gaseous Sn(OH)(iPr-amd), name: (N,N'-diisopropylacetamidinato)(hydroxo)tin
functional: G0W0@ωB97X-D3(BJ)//ωB97X-D3(BJ)
remark: not checked against measurements
binding energy of occupied level 8 counted down from the HOMO, degenerate levels counted once: 12.9 eV
binding energy of occupied level 9 counted down from the HOMO, degenerate levels counted once: 13.1 eV
binding energy of occupied level 10 counted down from the HOMO, degenerate levels counted once: 13.8 eV
binding energy of occupied level 11 counted down from the HOMO, degenerate levels counted once: 14.4 eV
binding energy of occupied level 12 counted down from the HOMO, degenerate levels counted once: 14.9 eV
binding energy of occupied level 13 counted down from the HOMO, degenerate levels counted once: 15.3 eV

gaseous Zn(allyl)Me, name: (allyl)(methyl)zinc
functional: G0W0@ωB97X-D3(BJ)//ωB97X-D3(BJ)
remark: not checked against measurements
binding energy of occupied level 8 counted down from the HOMO, degenerate levels counted once: 14.3 eV
binding energy of occupied level 9 counted down from the HOMO, degenerate levels counted once: 15.6 eV
binding energy of occupied level 10 counted down from the HOMO, degenerate levels counted once: 16.6 eV
binding energy of occupied level 11 counted down from the HOMO, degenerate levels counted once: 16.8 eV
binding energy of occupied level 12 counted down from the HOMO, degenerate levels counted once: 18.3 eV
binding energy of occupied level 13 counted down from the HOMO, degenerate levels counted once: 21.5 eV